Q: What does r2SCAN with HSE06 band edges give for C_Ta in B-Ta2O5 (space group C2/c)?
A: The zero phonon line (electron capture at charge 0) is 3.58 eV, the relaxation energy (electron capture at charge 0) is 1.42 eV, the mean phonon energy (electron capture at charge 0) is 60 meV, the lower bound on the Huang Rhys factor (electron capture at charge 0) is 23.8, the classical barrier to nonradiative capture (electron capture at charge 0) is 0.82 eV and the emission peak if radiative (electron capture at charge 0) is 2.16 eV.

Task: estimate the r2SCAN+rVV10 result for the (0001) surface of TlSmSe2 (space group R-3m) (ending in half a plane of Tl over Se, from the bulk band edges) (remark: 4f levels left out).
Answer: electron affinity 2.47 eV